First-principles data

| crystal | space group | system | theory | remark | result |
|---|---|---|---|---|---|
| A-type La₂O₃ | - | nearest-neighbor Al_{La}–Ge_{La} pair, charge -1, C1 but nearly Cs symmetry, local vibrational mode: the 2nd highest of 4, mainly a stretch of O-Al | r2SCAN | its lab check passed, but had no case like this | harmonic wavenumber 665 cm-1; harmonic wavenumber (¹⁸O in place of ¹⁶O at an O 1.79 Å from the defect's Al) 647 cm-1 |
| amorphous Si₃N₄ slab bearing 4.3 NH₂ and 4.3 NH per square nanometer of surface | - | band of the antisymmetric N-H stretch of NH2 bonded to Si (the higher in wavenumber of 2 such; one mode per cell) at the reacting site after the step N-H* + SiMe3(NMe2) → N-SiMe3* + HNMe2, 1.2 nm² cell | rev-vdW-DF2 | such values missed their lab check in r2SCAN+rVV10; one small patch, and a learned potential made the glass; the product may have lower forms | harmonic wavenumber 3480 cm-1 |
| a-InGaZnO₄ terminated by OH at an areal density of 6.9 nm⁻² | - | band of the antisymmetric deformation of CH3 bonded to C (2 modes per cell) at the reacting site after the step O-H* + ZnEt2 → O-ZnEt* + C2H6, 1.2 nm² cell | PBEsol | such values missed their lab check in r2SCAN+rVV10; one small patch, and a learned potential made the glass; the product may have lower forms | harmonic wavenumber (intensity-weighted mean) 1424 cm-1 |
| otherwise H-covered Si(001)-2×1, with its top layer of Ge | - | band of the symmetric Ge-Si stretch of Si bonded to two Ge (one mode per cell) at the reacting site after the step SiH2* → Si* + H2(g) (bridging the two atoms of one dimer (Ge and Ge)), 2.4 nm² cell | r2SCAN+rVV10 | the product may have lower forms | harmonic wavenumber 392 cm-1 |
| α-cristobalite SiO₂(101) surface with 4.9 single silanol groups per nm² | - | band of the C-C stretch of CH bonded to two C and Hf (mixed with the bend of CH bonded to two C and Hf; C-C stretch of CH3 bonded to C; the highest in wavenumber of 3 such; 2 modes per cell) at the reacting site after the step O-H* + Hf(MeCp)2Me(OMe) → O-Hf(MeCp)2(OMe)* + CH4, 1.6 nm² cell | PBEsol | such values missed their lab check in r2SCAN+rVV10; another conformer than in r2SCAN+rVV10; the product may have lower forms | harmonic wavenumber (intensity-weighted mean) 1499 cm-1 |
| GaN(10-10), with one NH2 on each top Ga and one H on each top N | - | band of the wag of NH2 bonded to Ga and Hf (one mode per cell) at the reacting site after the step N-H* + HfCl4 → N-HfCl3* + HCl, 1.0 nm² cell | PBEsol | the product may have lower forms | harmonic wavenumber 870 cm-1 |
| hydroxylated α-Al₂O₃(0001) with a bridging OH density of 15.3 nm⁻² | - | band of the Mo-F stretch of F bonded to Mo (one mode per cell) at the reacting site after the step O-H* + (O)2MoF4* → (O)3MoF3* + HF (earlier: MoF6 binds at O-H and loses F as HF, then the grafted group loses F as HF to another O-H), 1.4 nm² cell | rev-vdW-DF2 | such values missed their lab check in r2SCAN+rVV10; the product may have lower forms; less sure, as it couples to atoms that were held | harmonic wavenumber 639 cm-1 |
| monoclinic ZrO₂ | - | nearest-neighbor Si_{Zr}–Si_{Zr} pair, charge 0, C1 symmetry, local vibrational mode: the 2nd highest of 3 | RPBE at r2SCAN's lattice | its lab check passed, but had no case like this | harmonic wavenumber (72-site cell, one k-point) 861 cm-1 |
| Ru(0001) surface with a (2×2) overlayer of O in hcp hollows at 0.25 ML coverage | - | gain peak (mostly the antisymmetric deformation of CH3 bonded to Pt) in the infrared difference spectrum (after less before, reacting groups only, field normal to the surface, 20 cm-1 line width) of the step Pt(MeCp)Me3 → Pt(MeCp)Me2* + Me*, 1.0 nm² cell | r2SCAN+rVV10 | such values missed their lab check in r2SCAN+rVV10; the product may have lower forms | harmonic wavenumber 1444 cm-1 |
| (2×1)-reconstructed Si₀.₅Ge₀.₅(001) surface terminated with hydrogen except at the reaction site | - | band of the umbrella of GeH3 bonded to Si (2 modes per cell) at the reacting site after the step Ge2H6(g) → GeH3* + GeH3* (at the two atoms of one dimer (bare Si and bare Si)), 2.5 nm² cell | rev-vdW-DF2 | the product may have lower forms | harmonic wavenumber (intensity-weighted mean) 745 cm-1 |
| 2H-WS₂ | P6₃/mmc | nearest-neighbor N_{S}–Hᵢ pair, 2H polytype, at the measured lattice, charge 0, C3v symmetry, local vibrational mode: the 2nd highest of 4, a bend or wag of H across its bond to N, 2-fold degenerate | HSE06 | - | harmonic wavenumber 934 cm-1 |
| OH-terminated monoclinic HfO₂(001) (7.6 bridging OH nm⁻²) | - | band of the antisymmetric Hf-O stretch of O bonded to three Hf (the highest in wavenumber of 3 such; one mode per cell) at the reacting site before the step O-H* + (O)2HfCl2* → (O)3HfCl* + HCl (earlier: HfCl4 binds at O-H and loses Cl as HCl, then the grafted group loses Cl as HCl to another O-H; one surface proton had also moved), 1.1 nm² cell | PBEsol | such values missed their lab check in r2SCAN+rVV10 | harmonic wavenumber 730 cm-1 |
| cubic diamond (C) | - | Cᵢ, charge -2, Cs symmetry, local vibrational mode: the 2nd highest of 3 found about its light atoms | RPBE at r2SCAN's lattice | the structure may be metastable in r2SCAN | harmonic wavenumber 1581 cm-1 |
| W(110), with half a layer of O in threefold hollows (2×1) | - | band of the rock of CH3 bonded to N (the 2nd highest in wavenumber of 3 such; one mode per cell) at the reacting site after the step SiMe3(NMe2) → SiMe3* + NMe2*, 1.1 nm² cell | rev-vdW-DF2 | such values missed their lab check in r2SCAN+rVV10; the product may have lower forms | harmonic wavenumber 1114 cm-1 |
| molybdenite (MoS₂) | P6₃/mmc | nearest-neighbor C_{S}–W_{Mo} pair, 2H polytype, at the measured lattice, charge 0, Cs symmetry, local vibrational mode: the 2nd highest of 3 | RPBE | - | harmonic wavenumber 605 cm-1 |
| bare (010)-oriented β-Ga₂O₃ surface | - | band of the C-H stretch of CH3 bonded to Si (mixed with the antisymmetric C-H stretch of CH3 bonded to N; one mode per cell) at the reacting site after the step SiMe3(NMe2) → SiMe3* + NMe2*, 1.4 nm² cell | r2SCAN+rVV10 | such values missed their lab check in r2SCAN+rVV10; the product may have lower forms | harmonic wavenumber 3053 cm-1; anharmonic wavenumber (Morse estimate) 2922 cm-1; harmonic wavenumber with D in place of H 2251 cm-1 |
| clean Ta(110) | - | band of the bend of CH bonded to two C and two Ta (mixed with the skeletal bend at CH bonded to two C and two Ta; the 8th highest in wavenumber of 9 such; one mode per cell) at the reacting site after the step RuCp2 → Ru(C5H5)* + C5H5*, 1.2 nm² cell | r2SCAN+rVV10 | such values missed their lab check in r2SCAN+rVV10; the product may have lower forms | harmonic wavenumber 767 cm-1 |
| GaAs | - | nearest-neighbor B_{Ga}–O_{As} pair, charge -1, Cs symmetry, local vibrational mode: the highest of 4, mainly a stretch of O-B | HSE06 at r2SCAN's lattice | - | harmonic wavenumber (64-site cell, one k-point) 1321 cm-1 |